Simulation summary

ZrHfGeN (space group R3m) by RPBE (remark: doubtful: it includes the strain energy of another functional's geometry) -> formation energy -1.02 eV per atom
In1 Pb1 Te2 (space group P4/mmm, tetragonal) by PBEsol -> density ρ 7.640 g cm⁻³, average distance from each atom to its closest neighbor 3.153 angstrom, unit cell dimension a 4.459 angstrom, length of lattice vector c 6.311 angstrom, mean bond length between the Te site and its 6 nearest neighbours 3.154 angstrom